{"compound": "Mg₁₅Te₄Se₁₁", "space_group": "P3m1", "method": "r²SCAN", "incompressibility [GPa]": 45}
{"compound": "Heusler ScPd₂Al", "method": "r²SCAN", "mean atomic volume [Å³ per atom]": 16}
{"compound": "Bi3Sb2Br2F13", "space_group": "Cc", "method": "r2SCAN+rVV10", "computed VBM–CBM gap [eV]": 4.1}
{"compound": "pyrochlore samarium digermanate(111) slab", "method": "r²SCAN", "remark": "may be polar", "surface energy γ [J/m²]": 1.6}
{"compound": "Ba₂SrBeO₄", "space_group": "P3̄c1", "method": "r2SCAN+rVV10", "mean atomic volume [Å³ per atom]": 16}
{"compound": "Zr₄Pb₂C₃", "space_group": "P3̄m1", "method": "r2SCAN+rVV10", "net magnetic moment μ [Bohr magnetons per atom]": 0.0}
{"compound": "CaHgSn2P2", "space_group": "P-3m1", "method": "r2SCAN+rVV10", "incompressibility [GPa]": 37}
{"compound": "Bi₄Se₅S", "space_group": "Cm", "system": "treated as non-magnetic", "method": "r2SCAN+rVV10", "density [g cm⁻³]": 7.06, "cohesive energy of the solid [eV per atom]": 3.03}
{"compound": "Ni₃In₂Sn", "space_group": "P6̄m2", "method": "r²SCAN", "mean atomic volume [Å³ per atom]": 17}
{"compound": "Li2Fe3Ni18B6", "space_group": "R-3m", "system": "(01-12) surface", "method": "RPBE", "E_ads(H) from RPBE [eV]": -0.58, "adsorption energy of OH calculated with the RPBE functional [eV]": -0.76, "RPBE adsorption energy of H relative to that of OH [eV]": 0.17}
{"compound": "Ag₃NSeO₃", "space_group": "R3c", "method": "HSE", "E_f [eV per atom]": 0.0}
{"compound": "Gd₃Lu₄ScH₈O₈", "space_group": "P1", "method": "r²SCAN", "incompressibility [GPa]": 94}